A-type La2O3, complex formed by a F atom occupying an O lattice site and a Hf atom occupying a La lattice site (F_O–Hf_La), charge -1, spin 1/2, on the O site with 6 La at a mean 2.73 Å, about C1 symmetry, nucleus: La with 7 O at 2.39 to 2.99 Å, 3.75 Å from the atom with the most spin | r²SCAN on HSE06 geometries (remark: the cell is far too small for this state; the isotropic part lacks core polarization) | ¹³⁹La isotropic hyperfine coupling constant 28.6 MHz | anisotropic ¹³⁹La hyperfine coupling constant b (A∥ = a + 2b) 8.73 MHz
ordered Hf0.5Zr0.5O2 [No. 7], complex formed by an Al atom occupying a Zr lattice site and a La atom occupying a Hf lattice site (Al_Zr–La_Hf), polar orthorhombic phase, Hf and Zr in alternate (001) planes, charge -1, spin 1/2, about C1 symmetry, nucleus: La with 8 O at 2.32 to 2.77 Å, part of the defect, 2.49 Å from the atom with the most spin | r²SCAN on HSE06 geometries (remark: this charge is never the stable one; the isotropic part lacks core polarization) | ¹³⁹La isotropic hyperfine coupling constant 49.0 MHz | anisotropic ¹³⁹La hyperfine coupling constant b (A∥ = a + 2b) 19.3 MHz